formula  space group  system  method  calculated bandgap [eV]
In2BiTe  Cmcm  (001) surface, 15.3 Å film  r²SCAN+D4  0.00
Sr2CaMg3(110) slab  P4/mmm, tetragonal  8.6 Å thin film  HSE06  0.00
PdFeOTe  P4/nmm  (101) surface, 3.5 Å film  HISS  0.00
ordered Cs0.6Rb0.4I(100) slab  C2/m, monoclinic  15.3 Å thin film  HISS  4.17
Y6SbTe3S2(010) slab  C2/m, monoclinic  6.2 Å thin film  HSE06  0.00
MgPbSSe(11-20) slab  P-6m2, hexagonal  4.0 Å thin film  SCAN+rVV10  2.29
Zr4Ir3Co  Pm, monoclinic  -  HSE06  0.00
PtPdSi(010) slab  Amm2, orthorhombic  3.7 Å thin film  PBEsol  0.00
Ba2ZnAsSb  Cmc21, orthorhombic  -  HSE06  0.63
AuCuIn  -  (001) film, about 14 Å thick (on the ordered crystal's own axes), with Al for the outermost In  HSE06  0.00
K2LiAgSe2  P-4m2, tetragonal  -  SCAN0  3.07
SrMnGe(100) slab  P4/nmm, tetragonal  6.0 Å thin film  HSE06  0.00
MnPd4CuNi3  Fmm2, orthorhombic  -  HSE06  0.00
Sc8FeCu2(110) slab  C2/m, monoclinic  4.5 Å thin film  HSE06  0.00
Ta2WCu  -  (110) film, around 9 angstroms thick, outermost copper swapped out for rhodium  r2SCAN  0.00
Y2SiSe  I41/amd  -  PBEsol  0.00
TiIrAu(100) slab  C2/m, monoclinic  13.1 Å thin film  HSE06  0.00
BaVSn2F8  P-1  -  HISS  2.73
Sc6GeTe3S2  C2, monoclinic  -  HISS  0.00
ordered In0.5Al0.25Ga0.25S0.75Se0.25  -  sheet  HSE06@PBE  2.82
ordered CdS0.2Se0.8  I-4, tetragonal  -  HISS  1.97
Ru4CoAl5(110) slab  P4/mmm, tetragonal  8.3 Å thin film  HSE06  0.00
Fe2PtNi  I4/mmm, tetragonal  -  PBEsol+DMFT  0.00
TaMoFe4  P-3m1, trigonal  -  HSE06  0.00
H2P2ZrO6  P-3, trigonal  sheet, N = 2 layers  HISS  7.41
MnAuCuAl(110) slab  F-43m, cubic  8.6 Å thin film  PBEsol+DMFT  0.00
NiGe4(101) slab  P4/nbm, tetragonal  7.6 Å thin film  WC  0.00
VMo4Si3  -  (101) film, about 11 Å thick (on the ordered crystal's own axes)  r2SCAN  0.00
Hf2ZrSSe5  Cm, monoclinic  -  HSE06+D3  1.15
Tl2InTiCl6  R-3, rhombohedral  -  LDA  0.00
CaCu2As2(100) slab  P4/nmm, tetragonal  6.2 Å thin film  HSE06  0.00
Ti2In5  -  (100) film, around 10 angstroms thick, outermost indium swapped out for cadmium  HSE06  0.00